Simulation summary

VCr3 (Cmcm), neutral carbon interstitial defect, 32-atom cell, V-rich; LDA (remark: doubtful: it includes the strain energy of another functional's geometry); energy of formation 0.4 eV
LuScO2 (R-3m), S substituting for O, 12.5% S; HSE06; calculated maximum bandgap in the neighbourhood of the Fermi energy 0.460 eV
Ir4ZnSn7 (Amm2), middle pair; PBEsol; density of states N(E) averaged over approximately E_F ± 0.4 eV 0.521 states/eV per atom
CsGaS3 (P2_1/c), tin-on-gallium substitution, 1 in 8; GW (G0W0 from r²SCAN); calculated energy gap between occupied and unoccupied states 1.824 eV
In4Ga2Te3Se3 (Cm), 2D sheet, 2 layers; HSE06+D3; calculated electronic band gap 1.5 eV
Y2Sc3GaN6 (C2/m), neutral scandium vacancy (site 1 of 2), 36-atom cell, from the pure elements; PBEsol (remark: doubtful: it relaxed to a cell whose proportions differ from the given one's by over 8%); energy of formation 8.1 eV
LaPdGa (P-6m2), neutral lanthanum vacancy, 36-atom cell, from the pure elements; r²SCAN+SOC (remark: doubtful: it includes the strain energy of another functional's geometry); energy of formation 3.9 eV
ordered GaAs0.5Sb0.5 (P2_1), (100) face, 3.8 Å film; BEEF-vdW; IP 4.7 eV
Y6PtTe3S2 (C2/m), chlorine-on-sulfur substitution, 1 in 8; PBEsol; density of states N(E) averaged over approximately E_F ± 0.4 eV 0.476 states/eV per atom
Cu2Cr3SbSe8 (R-3m), neutral selenium vacancy (next to 2 Cr, 1 Cu and 1 Sb), 28-atom cell, from the pure elements; PET-OMat-S (machine-learned potential); energy of formation 1.8 eV
BaYNO (Pca2_1), (100) face, 10.7 Å film; r2SCAN; specific surface energy 0.9 J/m2
CaRuPb2O6 (P2_1/c); PBEsol+DMFT; largest long-lived d-shell local moment in the paramagnetic state 1.254 Bohr magnetons; largest instantaneous d-shell moment m_inst 2.014 Bohr magnetons
powellite (calcium molybdate), phosphorus-on-oxygen substitution, 1 in 16; r2SCAN; M_tot per cell 1 Bohr magnetons; largest on-site spin moment 0.385 Bohr magnetons
molybdenum dioxide (Fm-3m); r²SCAN-L; largest on-site spin moment 1.816 Bohr magnetons
iron tetraphosphide, slab cut parallel to the (110) plane, about 9 Å thick, with As for the outermost P; mBEEF; conduction band minimum below the vacuum level 4.3 eV
ordered Be2Hf0.25Zr0.75 (Fmmm); OFR2 (remark: doubtful: it includes the strain energy of another functional's geometry); enthalpy of formation -0.2 eV per atom
BaCaMnCoO5 (I4/mmm); PBEsol; density of states N(E) averaged over approximately E_F ± 0.4 eV 0.457 states/eV per atom; DOS spin polarization near E_F -34.65 %; largest on-site spin moment 2.998 Bohr magnetons
ZnSnSi2O7 (C2/c), cadmium-on-zinc substitution, 1 in 4; HSE06; a 6.541 Å; b 8.447 Å; unit cell dimension c 9.383 Å; mean dopant-site bond length (CN = 6) 2.277 Å; relative variation of the volume per atom 1.687 %
RuCoAg2 (P-3m1); SevenNet-l3i5 (machine-learned potential); Voigt–Reuss–Hill shear modulus 34.71 GPa; VRH Young's modulus 96.58 GPa; elastic stiffness constant C11 239.5 GPa; elastic stiffness constant C12 164.0 GPa; elastic stiffness constant C13 80.06 GPa; elastic stiffness constant C33 223.4 GPa
Cs2SiH6 (P-3m1); PBEsol; directionally averaged hole effective mass (harmonic mean) 1.188 m0; Voigt–Reuss–Hill shear modulus 11.06 GPa; VRH Young's modulus 27.21 GPa; elastic stiffness constant C11 45.93 GPa; elastic stiffness constant C12 13.11 GPa
IrCo (Pnma), (010) face, 8.4 Å film; PBEsol+DMFT; largest long-lived d-shell local moment in the paramagnetic state 0.928 Bohr magnetons; largest instantaneous d-shell moment m_inst 1.702 Bohr magnetons; QP mass enhancement 1.911
Hf6CoZn2 (P-62m); HSE06 (remark: doubtful: it includes the strain energy of another functional's geometry); enthalpy of formation -0.1 eV per atom
NbMoSe4 (Pmma); HSE06+D3(BJ); calculated electronic band gap 0.0 eV
BaPdCuGa (R3m), (11-20) surface, 4.4 Å film; r2SCAN; density of states N(E) averaged over approximately E_F ± 0.2 eV 0.282 states/eV per atom